Calculated properties

Within HSE, a complex of H in an interstitial position and a vacancy on the N sublattice in hexagonal BN (at the measured lattice, charge -1, spin 1/2, about Cs symmetry, nucleus: B with 1 H at 1.17 Å and 2 N at 1.43 Å, 2.64 Å from the atom with the most spin) is found to have a boron-11 quadrupole coupling constant (QCC) of 4.79 MHz, a ηQ of 0.22, an integrated spin magnetization in the atom's Voronoi volume of 0.026 electrons, a s-orbital spin population in the atom's PAW sphere of 0.005 electrons and a local p-channel spin population (PAW-sphere projection) of 0.015 electrons.